Calculated properties

| Crystal | System | Method | Remark | Result |
|---|---|---|---|---|
| α-cristobalite SiO2(101) with 4.9 single silanols per nm² | surface O atom (bonded to H and Si, and to Ti of the adsorbate; 0.1 Å above the adsorbate-free surface's top heavy atom) beside intact adsorbed Ti(OEt)4, coverage 0.61 per nm² | PBEsol ΔSCF on r²SCAN+rVV10 geometries | its lab check passed, but had no case like this | O 1s XPS peak position on a binding-energy scale zeroed at the adsorbate-free surface's vacuum level and calibrated with one measured line 538.46 eV; oxygen 1s core-electron binding energy shift (ΔCEBE) from the same level in the substrate 0.51 eV |
| an intermediate of the gas-phase ligand exchange Rh(CH2CHCHCH2)Cp + Al(CH3)3 → Rh(CH2CHCHCH2)(CH3) + Al(CH3)2Cp | singlet, with both the old and the new bonds | r²SCAN-D4//ωB97X-D3(BJ) | not checked against measurements | relative enthalpy ΔH at 298 K (isolated reactants taken as zero) 17.6 kJ/mol |